DFT results

Ti4MoAl3 (space group P4/mmm)
functional: r2SCAN-L
volume per atom: 16 Å^3/atom

rhombohedral SrBiFeNbO$_{6}$ (space group R3), under biaxial strain of -2.25% in the (0001) plane, other dimensions fixed
functional: mBEEF
total magnetic moment per atom: 0.4 μB/atom

trigonal Sr$_{3}$Mg$_{2}$Li$_{2}$As$_{4}$ (space group P$\bar{3}$m1)
functional: LDA
remark: doubtful: it includes the strain energy of another functional's geometry
enthalpy of formation: -1.0 eV per atom

SnO (space group Pmn21)
functional: r2SCAN+D3(BJ)
cell length a: 3.307 Å
b-axis length: 5.747 Å
c-axis lattice parameter: 4.037 Å
density: 5.832 g cm⁻³
mean nearest-neighbour distance: 2.122 Å
shortest O–neighbor distance in the first coordination shell: 2.122 Å
experiment: SnO (P4/nmm): density 6.45 g/cm³ (given as specific gravity)